ZnGaO(PO4) (Pnnm)
functional: r2SCAN
crystal density: 4.24 g/cm^3
signed distance to the hull of all other phases (positive above): 79 meV/atom
cohesive energy per atom: 4.83 eV per atom

ordered Ga0.5Al0.5Ge2As (R3m), temperature: 300
functional: r²SCAN+rVV10
phonon thermal conductivity κph in the direction where it is highest, from the Boltzmann equation with r2SCAN at 300 K: 40.75 W m-1 K-1
average LTC at 300 K excluding isotope scattering, from r2SCAN Boltzmann transport calculations: 38.74 W m-1 K-1
τ_4ph⁻¹/τ_tot⁻¹ for heat-carrying modes (r2SCAN-BTE, T = 300 K): 10.0 %
thermal-conductivity-weighted median phonon mean free path at 300 K from r2SCAN BTE calculations: 203.9 nm
κph,a (300 K, r2SCAN BTE): 40.75 W m-1 K-1
lattice thermal conductivity along the b axis at 300 K (BTE, r2SCAN): 40.75 W m-1 K-1

InGaAl3BiSb4 (R3m)
functional: HSE06+D3
net magnetization: 0.0 Bohr magnetons per atom

ordered In0.75Ga0.25S (Pm)
functional: r2SCAN
average volume per atom: 24 Å³/atom